one-shot HSE06 on r²SCAN+rVV10 orbitals and geometries predicts that a free-standing (011) slab of monoclinic (P21/c) HfO2 with 8 cation layers (each surface carrying 3 added H2O per 37 Å²) (remark: this method missed its lab check; sensitive to the arrangement of H; the k-mesh can miss a band edge) has an ionisation energy (from the bulk band edge, mean of both faces) of 6.63 eV.
HSE06 on r²SCAN+rVV10 geometries gives a free-standing (101) film of 8 cation layers cut from polar orthorhombic (Pca21) Hf0.5Zr0.5O2 (polar axis c, Hf and Zr in alternate planes, with 1 × (O replaced by 2 F) on each face per 37 Å² cell) (remark: not checked against measurements; it may have no barrier to the lower form; only metastable; the k-mesh can miss a band edge) an ionisation energy (polarization's positive face) of 7.41 eV, an ionisation energy (polarization's negative face) of 9.40 eV, an electron affinity (polarization's positive face) of 3.05 eV, an electron affinity (polarization's negative face) of 5.04 eV and a calculated band gap (counting any surface states) of 4.4 eV.
one-shot HSE06 on r²SCAN+rVV10 orbitals and geometries predicts that a free-standing (100) film of 3 cation layers cut from antipolar orthorhombic (Pbca) ZrO2 (indexed on a 10.1 × 5.3 × 5.1 Å cell, bare) (remark: not checked against measurements; it may have no barrier to the lower form; only metastable; the k-mesh can miss a band edge) has an ionisation energy (face with the higher vacuum level) of 8.10 eV, an ionisation energy (face with the lower vacuum level) of 7.76 eV, an electron affinity (face with the higher vacuum level) of 3.20 eV, an electron affinity (face with the lower vacuum level) of 2.86 eV and a calculated band gap (counting any surface states) of 4.9 eV.